L12 Fe3Ga [Pm-3m] by r2SCAN → mean Bader charge (Fe) 0.03 e, mean Bader charge (Ga) -0.10 e
monoclinic Ag3 Al5 [Cm, monoclinic] by r2SCAN → width of hyperbolic range 0.00 eV, mean interband ε2 from 800 to 2500 nm 93
rhombohedral Cu3 Pt5 [R-3m, rhombohedral] by r2SCAN → absorption of a small sphere in water (400 to 700 nm) 16 μm²/μm³, absorption of a small sphere in water (700 to 1350 nm) 2.7 μm²/μm³
triclinic Li5 Nb6 O18 [P1, triclinic] by r2SCAN → bulk over shear modulus 1.67, longitudinal sound speed 6.45 km/s, transverse sound speed 3.72 km/s, mean sound speed 4.13 km/s, Debye temperature 553 K, minimum lattice thermal conductivity 1.6 W/(m K)
Cs2Rb2TeSe [P4mm] by r2SCAN+rVV10 → electrons per atom (filled shells, Te 5p) 5.4, band centre from the valence band top (filled shells, Te 5p) -0.31 eV, electrons per atom (filled shells, Se 4p) 5.4, band centre from the valence band top (filled shells, Se 4p) -0.29 eV
Rb2LiNpS4 [P2/m] by r2SCAN+rVV10 → formation energy -1.5 eV per atom
RuRh2In4 [I4/mmm] by r2SCAN → interband ε2 (0.5 eV) 37, interband ε2 (0.75 eV) 36, interband ε2 (1 eV) 35, interband ε2 (1.25 eV) 24, interband ε2 (1.5 eV) 20, interband ε2 (2 eV) 19
Ca2Pt3Ga5 [Ibam] by r2SCAN → calculated band gap 0.0 eV
Ca5Ga2Sb6 [Pbam] by r2SCAN+rVV10 → bulk modulus 44 GPa [experiment: bulk modulus 40.9 GPa (speed of sound)]
K2Cu2SeS [Amm2] by r2SCAN+rVV10 → distance to the next valence band 0.16 eV
monoclinic Cu3 Ni1 Zn2 [C2/m, monoclinic] by r2SCAN → field gradient Vzz (Ni) -1.14 ×10²¹ V/m², field gradient's asymmetry (Ni) 0.98, quadrupole coupling size (Ni) 4.46 MHz, highest NQR line (Ni) 2.57 MHz
tetragonal Cu3 Ru1 Zr4 [P4/mmm, tetragonal] by r2SCAN → field gradient Vzz (Zr) 2.10 ×10²¹ V/m², field gradient's asymmetry (Zr) 0.45, quadrupole coupling size (Zr) 8.92 MHz, highest NQR line (Zr) 2.58 MHz, field gradient Vzz (Ru) -2.64 ×10²¹ V/m², field gradient's asymmetry (Ru) 0.00